W (Im-3m) by rev-vdW-DF2 -> density of states within about 0.4 eV of the Fermi level 0.465 states/eV per atom
NbVI6 (P-31m), neutral vanadium antisite on the I site, 24-site supercell by r²SCAN+D3(BJ) (remark: doubtful) -> computed gap between filled and empty levels 0.199 eV, computed widest gap near the Fermi level 0.203 eV